Calculated properties

At the r2SCAN level, SrMgNiH4 (space group P2_13) shows a shear modulus of 33 GPa and a Young's modulus E of 81 GPa. At the r2SCAN level, SrLuO2F (space group P-3m1) shows a theoretical electronic band gap of 4.86 eV. According to r2SCAN+U, LiFe2NbO6 (space group Fdd2) has a largest atomic magnetic moment of 3.94 μ_B, a magnetisation μ_0M of 0.00 T and an energy change from FM to the most stable non-FM ordering of -7 meV per magnetic atom. At the r2SCAN level, Cs2As4O7 (space group C2) shows a theoretical electronic band gap of 3.71 eV. At the r2SCAN level, AgCrTiS4 (space group P2/m) shows a theoretical electronic band gap of 0.23 eV. At the r2SCAN level, NiVO(PO4) (space group C2/c) shows a theoretical smallest direct band-gap energy E_g,dir of 0.69 eV. At the r2SCAN level, Sr3O2I2 (space group Pnma) shows a magnetic moment of 0.00 μ_B/atom. At the r2SCAN+D3 level, S3O4Cl4 (space group P1) shows a calculated density of 1.94 g/cm3.